Calculated properties

Crystal; Symmetry; System; Theory; Lowest zone-centre optic mode frequency (negative when imaginary) [cm⁻¹]
HgZnSTe; Pmm2; -0.8% biaxial strain in the (001) plane; DFT-PBE; 29.76
ZrHfO4; P-4m2; +1% biaxial strain in the (001) plane; DFT-PBE; -25.61
orthorhombic Fe2MnPd4Pt5; Pmm2, orthorhombic; -; SevenNet-l3i5 (machine-learned potential); 60.38
hcp Mg; P63/mmc, hexagonal; -; MACE-MPA-0 (machine-learned potential); 119.9
TiPtSi; F-43m; -; optB88-vdW; 246.7
tetragonal AlCoRuTa; P4mm, tetragonal; -; DFT-PBEsol; 143.5
tetragonal Al2CuNi; P4/mmm, tetragonal; +2% uniaxial strain along [001]; PET-OMat-S (machine-learned potential); 142.6
h-BN; -; +0.8% uniaxial strain along [11-20]; rev-vdW-DF2; 36.59